{"formula": "thermal Mo(C6H6)2/NH3 ALD of Mo2N on β-Mo2N(001) with Mo/N termination", "case": "doses: 10 Pa for 2 s then 100 Pa for 10 s, with 5 s purges", "xc": "a mean-field microkinetic model on r2SCAN+rVV10//rev-vdW-DF2 (worse than guessing on published processes)", "remark": "this model missed its lab check; the model lacks some of a nitride's states, so a lack of growth may be false; the model has no sink for the precursor's carbon, so any that stays limits growth; saturation is unsure, as dense layers rebuild the surface; no growth of Mo2N, with solid C favoured; that may be false, as this functional puts deposition too far uphill", "net Mo growth per cycle (400 °C) [atoms/nm²]": 0.00, "net N growth per cycle (400 °C) [atoms/nm²]": 0.00}